Calculated properties

Formula & Space group & Case & Theory & Remark & Result \\
\hline
N on O's site in amorphous In-Ga-Zn oxide (In:Ga:Zn = 5:1:3) & - & at an O site originally bonded to Zn at 1.91 Å, Zn at 1.99 Å, In at 2.25 Å & r2SCAN & a learned potential made the glass; not checked against measurements, and a related check on crystals missed; the RPA puts such levels lower in energy; one site in one model & charge-state transition level (-1/+1) under the CBM 0.21 eV \\
NH₂/NH-terminated β-Si₃N₄(0001) (6.0 NH₂ nm⁻², 6.0 NH nm⁻²) & - & band of the wag of NH2 bonded to Hf and Si (the 4th highest in wavenumber of 4 such; one mode per cell) at the reacting site after the step N-H* + HfBr4 → N-HfBr3* + HBr, lateral cell size 1.5 nm² & rev-vdW-DF2 & not checked against measurements; the product may have lower forms; less sure, as it couples to atoms that were held & IIR per cell (E ⊥ surface) 6.3 km/mol \\
trigonal LiNbO₃ & - & Bi-for-Nb substitution & r2SCAN & this charge state isn't settled & Bader charge on Bi for defect charge state q = +4 2.56 e \\
SiO₂/Si(110) stack & - & interstitial H (charge +1; 0.6 Å into the Si from the interface; nearest its centre are H at 0.0 Å, Si at 1.6 Å and Si at 1.6 Å) in a stack & PBEsol on HSE06 geometries & atoms' shifts narrowly missed their lab check; one small model of the interface & defect-induced Si 2p core-level binding energy shift (initial-state approximation, mean of 2 atoms at 4.0 Å from the defect centre) 0.42 eV; defect-induced Si 2p BE shift in the initial-state approximation (one atom, 4.1 Å from the defect center) 0.34 eV \\
o-HfO₂ & Pca2₁ & defect pair of a Ta-for-Hf substitution and a Zr-for-Hf substitution, charge 0, spin 1/2, about C1 symmetry, nucleus: O with 3 Hf at 2.03 to 2.14 Å, 3.47 Å from the atom with the most spin & r²SCAN on HSE06 geometries & the electron may be partly the host's own & nuclear quadrupole coupling constant of ¹⁷O 1.70 MHz; net unpaired spin inside the atomic Voronoi polyhedron 0.011 electrons \\
zinc blende GaAs & F-43m & defect pair of a Ga-on-As antisite and a Ga-on-As antisite, charge +1, spin 1/2, about Cs symmetry, nucleus: As with 4 Ga at 2.44 to 2.47 Å, 4.18 Å from the atom with the most spin, mean of 2 alike & r²SCAN on HSE06 geometries & the ground state is unsure; the isotropic part lacks core polarization; in a test radical the isotropic part was over 25% off the all-electron value & ⁷⁵As isotropic hfcc 29.3 MHz; ⁷⁵As dipolar hyperfine coupling A_dip (A∥ = A_iso + 2A_dip) 19.5 MHz \\
the first transition state in the aqueous cleavage of the Si-H bond of SiH(GeH3)(OH)-H (a cluster model of SiGe) by HF & - & 3 further explicit waters, etchant at 1 mol/L, associative path; at this point: Si-F forms and 2 H transfers & ωB97M-V/SMD//B3LYP-D4 & - & Wiberg bond order (WBO) of the silicon–hydrogen bond to the leaving group 0.90; intrinsic atomic orbital (IAO) charge on the Si center 0.93 e; IAO charge on the leaving H -0.19 e; Si-F WBO (bond being formed) 0.31 \\
fluorine diffusing along a symmetric Σ3 (111)[1-10] tilt boundary in FCC copper & - & - & r2SCAN & this method missed its lab check & F_Cu–V_Cu pair migration barrier along [1-10] 0.96 eV; F_Cu–V_Cu pair migration barrier along [11-2] 0.96 eV; interstitial F migration energy along [1-10] 0.26 eV; interstitial F migration energy along [11-2] 0.26 eV \\
isolated Hf adatom at a close-packed step edge of Rh(100) & - & - & transition-state theory on RPBE with PBEsol's prefactor & the same calculation in r2SCAN+rVV10 missed its lab check on barriers; the prefactor is assumed, and may be tenfold off & exchange-mediated step-descent rate per path, 25 °C 0.011 s⁻¹; exchange-mediated step-descent rate per path, 100 °C 7.8 s⁻¹; exchange-mediated step-descent rate per path, 250 °C 14000 s⁻¹; exchange-mediated step-descent rate per path, 400 °C 900000 s⁻¹ \\
an O vacancy with added Cl near the interface of amorphous Al2O3 on amorphous SiO2 & - & 0.6 Å into the amorphous Al2O3 from interface 1 & HISS & one site in one model; a lower structure may be missing; not checked against measurements & ΔE of the passivation reaction with Cl₂ molecules as reference, EF = midgap of a-Al₂O₃ (ΔE < 0 exothermic) -2.32 eV; reaction energy for passivating the defect with HCl and liberating 1/2 H₂, Fermi level at the middle of the amorphous Al₂O₃ band gap (exothermic negative) -1.30 eV \\
gas-phase dissociative electron attachment e⁻ + AsCl2(NEt2) → AsCl(NEt2)⁻ + Cl & - & - & CCSD(T)//ωB97X-D3(BJ) & not checked against measurements & 0 K thermochemical threshold energy 1.83 eV \\
sapphire (Al₂O₃) & - & Re-for-Al substitution, spin state with total moment 2 μB for defect charge +2 and 3 μB for defect charge +1 & HSE06 & such values missed their lab check & Franck–Condon relaxation energy in charge state +2 after a vertical transition from charge state +1 1.09 eV; Huang-Rhys parameter for charge state +2, from the relaxed geometry of charge state +1 13; ħω_eff, charge state q = +2, along the +2/+1 configuration coordinate 75 meV; Franck–Condon relaxation energy in charge state +1 after a vertical transition from charge state +2 1.19 eV; Huang-Rhys parameter for charge state +1, from the relaxed geometry of charge state +2 14; ħω_eff, charge state q = +1, along the +2/+1 configuration coordinate 77 meV \\
carbon-doped oxide (SiCOH) with one CH3 for every three Si (amorphous Si₃₀C₁₀O₅₅H₃₀ model) & - & reaction Si-CH3 + CH3OH → Si-OCH3 + CH4 of one molecule with one Si-CH3 bond, at a representative bond of 1.83 Å, the attacked Si has O at 1.61, 1.62 and 1.64 Å and C at 1.83 Å, the leaving C has 3 H and 1 Si at angles of 110°, 111°, 112° to the bond & r²SCAN+rVV10 & the glass is a bond-switching model & change in zero-point energy on forming the prereaction complex from the gas-phase molecule and the empty glass 0.09 eV; zero-point energy correction to the transition-state energy relative to the free gas and the empty glass -0.06 eV; change in zero-point energy on reaction, from the free gas and the empty glass to the reacted glass and the free by-product -0.01 eV \\
adsorbate-free Si(111) (2×2) surface with adatoms and rest atoms & - & surface Si atom (bonded to 4 Si, and to O of the adsorbate; 0.2 Å above the adsorbate-free surface's top heavy atom) beside intact adsorbed acetylacetone (enol), adsorption density 0.65 nm⁻² & PBEsol ΔSCF on r²SCAN+rVV10 geometries & the real surface's full reconstruction is left out; at best metastable, as a reacted form is lower & Si 2p3/2 BE (vs. E_vac of the adsorbate-free surface, one-point calibration to experiment) 105.09 eV; Si 2p3/2 relative binding energy (substrate line set to zero) 0.87 eV \\
Si₃N₄ on polar GaN surfaces & - & Si atom (bonded to 4 N at 1.66 to 1.76 Å; 3.4 Å from the defect's centre; 3.3 Å into the amorphous Si3N4 from the interface at the N face (000-1) of GaN) at an N vacancy (charge -1; 4.0 Å into the amorphous Si3N4 from the interface at the N face (000-1) of GaN) in a stack & r²SCAN ΔSCF on HSE06 geometries & atoms' shifts narrowly missed their lab check; one small model of the interface; a bond of the stack has broken; the frozen core made Si's shifts 12% too large in test molecules & Si 2p BE shift vs. the same atom without the defect -0.32 eV \\
aqueous cleavage of the Si-O bond of Si(OH)2F-OH by two HF & - & 3 extra explicit H2O, [preassociated etchant] = 1 M, associative alternative to the lowest-energy path found & ωB97M-V/SMD//B3LYP-D4 & this method missed its lab check & Gibbs energy of activation at 25 °C taken as the largest increase from the reactants or any preceding minimum 46.1 kJ/mol \\